formula, space group, case, theory, remark, result
gas-phase reaction CoBr2 + SiH4 → CoHBr + SiH3Br, -, -, PBE0-D3(BJ), not checked against measurements, "reaction enthalpy change, ΔH_rxn (298 K) 83.8 kJ mol⁻¹; ΔS_rxn at 298 K and 1 bar 23 J/(mol K)"
CoCl2(10-14), -, "reaction Co* + 2 Cl* + HBr(g) → Co vacancy + CoClBr(g) + HCl(g) at a top Co atom (originally bonded to 5 Cl), 1.49 nm² cell", RPBE//r²SCAN+rVV10, r2SCAN+rVV10 missed its lab check on which materials etch, overall reaction energy per removed atom 0.74 eV
2×1-reconstructed Si(100) with both atoms of each dimer terminated by one H apiece, -, "reaction butanal → C4H8O(H)* (in which the surface's Si-H bond parts, with what it took from the surface in brackets), slab cell with a surface area of 1.18 nm²", ωB97M-V//r²SCAN+rVV10, r2SCAN+rVV10 missed its lab check on barriers, E_a from the adsorbed state 1.36 eV; E_TS − E(separated reactants) 0.92 eV
gas-phase dissociative electron attachment e⁻ + 1-C6H12 → nPr⁻ + allyl, -, "parent molecule: 1-hexene, allyl: allyl radical", CCSD(T)//ωB97X-D3(BJ), not checked against measurements, thermochemical threshold at 0 K 3.19 eV
bare Ru(0001) slab, -, "reaction Hf(OtBu)4 → C16H35HfO4* + H* (by C-H scission; Hf(OtBu)4 = tetrakis(tert-butoxo)hafnium) at a full inhibitor layer of butanethiol (bound by BuSH → C4H9S* + ½ H2; 5.7 per nm²), slab cell with a surface area of 1.57 nm²", r²SCAN+rVV10, "not checked against measurements; from a constrained structure, not a true saddle; the inhibitors move aside, over an unknown barrier", "E_TS − E(separated reactants) 3.92 eV; E_a from the adsorbed state 4.70 eV; ΔE‡ shift of the TS level by the inhibitor (inhibited − uninhibited, best site on each) 6.23 eV"
4H-SiC, P63mc, "interstitial Rh, net spin 1 μB at charge +2 and 2 μB at charge +1", DFT (r2SCAN), "the spin is unsure; the carrier changes its orbital on the way; such barriers missed their lab check, and real ones can be far lower", Marcus barrier for conduction-band electron capture by the +2 charge state 1.36 eV; Marcus activation energy for hole capture by the defect in charge state +1 0.09 eV
Os_Mo in free-standing monolayer 2H-MoS₂, -, -, hybrid DFT (HSE06), -, "stable charge state, max. 2 e; minimum stable charge state 0.00 e"
aqueous cleavage of the Si-O bond of Si(OSi(OH)3)(OH)2-OSi(OH)3 (a cluster model of SiO2) by H3PO4, -, "1 M etchant, 3 more waters treated explicitly, associative channel", LC-ωPBE-D3(BJ)/SMD//B3LYP-D4, this method missed its lab check, "Gibbs free energy barrier at 25 °C (largest rise from the reactants or any preceding minimum) 60.5 kJ mol⁻¹; log10 k (Eyring, per bond, k in s⁻¹, 25 °C, 1 M etchant) 2.2"
Ca-In compound CaIn, I4/mmm, DFT-r2SCAN optimised crystal structure, HSE06 + Boltzmann transport with a constant mean free path, the same calculation in r2SCAN missed its lab check; a component's sign depends on the scattering that is assumed; so anisotropic that a polycrystal's value can lie far from the mean, "normal Hall coefficient at 295 K (low field along a, negative for n-type conduction) 2.98 ×10⁻¹⁰ m³/C; low-field ordinary Hall coefficient R_H at 295 K for B ∥ c 4.98 ×10⁻¹⁰ m³/C; ordinary Hall coefficient R_0 in the weak-field limit at 295 K, averaged over directions (negative for electron-like carriers) 3.65 ×10⁻¹⁰ m³/C"
TiCpCl adsorbed on Si-terminated C54-TiSi2(111), -, -, rev-vdW-DF2, this method missed its lab check, "formation energy ΔE_f with respect to solid titanium and gaseous CH₄, HCl and H₂ 2.21 eV"
atomic F adsorbed on the clean TaC(100) surface, -, surface concentration 0.78E14 cm-2, r²SCAN+rVV10, this method missed its lab check, "energy of adsorption, negative when adsorption is favorable -5.46 eV; adsorption energy relative to ½ F₂ -4.60 eV"
Al, Fm3̄m, "freestanding 0.46-nm-thick (111)-oriented thin film, 2 monolayers", PBEsol on rescaled r²SCAN geometries, -, "g(E_F), electronic density of states per atom at the Fermi level 0.534 states/(eV atom)"
gas-phase reaction Si(OiPr)4 → Si(OH)(OiPr)3 + propene, -, -, CCSD(T)//PBE0-D3(BJ), not checked against measurements, single-step enthalpy barrier at 298 K 256.7 kJ mol⁻¹
amorphous TiO2 with 4.1 OH per nm², -, "tetrakis(tert-butoxo)hafnium adsorbed, 1.46 nm² cell, gas at 10 Pa", transition-state theory on HSE06-D3(BJ)//r²SCAN+rVV10, not checked against measurements; crowded by its periodic images; one patch of a glass that a learned potential made, "log10(equilibrium coverage) of the molecularly adsorbed species at 250 °C, as a fraction of sites and with reactions neglected 0.0"
the gas-phase addition WO2Cl2 + CH3OH → WO(CH3O)(OH)Cl2, -, -, ωB97M-V//ωB97X-D3(BJ), -, Eckart tunneling coefficient of the highest-lying transition state at 100 °C 5.3; Eckart tunneling coefficient of the highest-lying transition state at 200 °C 2.7; Eckart tunneling coefficient of the highest-lying transition state at 300 °C 1.9; Eckart tunneling coefficient of the highest-lying transition state at 400 °C 1.6
the gas-phase dissociation TiCl(NH3)⁺ → TiCl + NH3⁺, -, -, ωB97M-V//ωB97X-D3(BJ), not checked against measurements, E_diss at 0 K 5.41 eV
Ca-Cd-Pb compound CaCdPb, P6̄2m, DFT-r2SCAN optimised crystal structure, LAK + Boltzmann transport with a constant mean free path, the same calculation in r2SCAN missed its lab check, apparent carrier concentration from the magnitude of the mean Hall coefficient at 295 K 0.243 ×10²² cm⁻³; Hall mobility at 295 K divided by the mean free path in nm 3.49 cm²/Vs
"gaseous (1,5-cyclooctadiene)(ethylcyclopentadienyl)iridium (Ir(EtCp)(cod))", -, "Ir atom (bonded to 9 C), one molecule in free space", r²SCAN+rVV10, -, smallest bonded Ir–C distance 2.10 Å; longest Ir–C bond length 2.31 Å
the gas-phase ligand exchange Ir(acac)(cod) + Si2H6 → IrH(cod) + CH3C(O)CHC(CH3)OSiH2SiH3, -, "acac: acetylacetonate, cod: 1,5-cyclooctadiene", transition-state theory with Eckart tunneling on PW6B95-D3(BJ)//ωB97X-D3(BJ), not checked against measurements, log10 of the bimolecular rate constant in cm³/(molecule·s) at 100 °C (high-pressure limit) -29.2; log10 of the bimolecular rate constant in cm³/(molecule·s) at 200 °C (high-pressure limit) -24.6; log10 of the bimolecular rate constant in cm³/(molecule·s) at 300 °C (high-pressure limit) -22.4; log10 of the bimolecular rate constant in cm³/(molecule·s) at 400 °C (high-pressure limit) -21.3
gas-phase reaction RuCp(allyl)(CO) + NH3 → RuCp(NH2)(CO) + propene, -, -, transition-state theory on r²SCAN-D4//PBE0-D3(BJ), not checked against measurements; the saddle lies below the separated products; the barrier from the reactants' complex may be much higher, base-10 logarithm of the per-molecule reaction rate in s⁻¹ at 200 °C and p(co-reactant) = 100 Pa -6.3; base-10 logarithm of the per-molecule reaction rate in s⁻¹ at 300 °C and p(co-reactant) = 100 Pa -4.8; base-10 logarithm of the per-molecule reaction rate in s⁻¹ at 400 °C and p(co-reactant) = 100 Pa -3.7
SiH2(NEt2)2 adsorbed on α-cristobalite SiO2(101) with 4.9 Si-CH3 per nm², -, associative (non-dissociative) adsorption at 0.61 nm⁻², RPBE-D3//r²SCAN+rVV10, not checked against measurements, "energy of adsorption, negative when adsorption is favorable -0.60 eV"
YRu2Si2, I4/mmm, r2SCAN structure, LAK, -, v_F (Fermi-surface average) 5.99 ×10⁵ m/s
NH* dissociation to H* and N* on the Al/Rh-terminated RhAl(110) surface, -, -, harmonic transition-state theory on optB88-vdW//rev-vdW-DF2, the same calculation in rev-vdW-DF2 missed its lab check on barriers, log10 of the forward rate constant in s⁻¹ at 200 °C -4.1; log10 of the forward rate constant in s⁻¹ at 300 °C -1.0; log10 of the forward rate constant in s⁻¹ at 400 °C 1.1; base-10 logarithm of the per-site reverse rate constant in s⁻¹ at 300 °C and unit coverages 3.6
bare Mo(110) slab, -, "MoO2Cl2 adsorbed on a full inhibitor layer of 3-hexyne (bound by hexyne → C6H9* + ½ H2; 3.3 per nm²), slab cell with a surface area of 1.54 nm²", rev-vdW-DF2//r²SCAN+rVV10, "not checked against measurements; the adsorbed precursor is ionized, so this holds only at about one per cell", "energy of molecular adsorption, with negative values meaning bound -0.56 eV"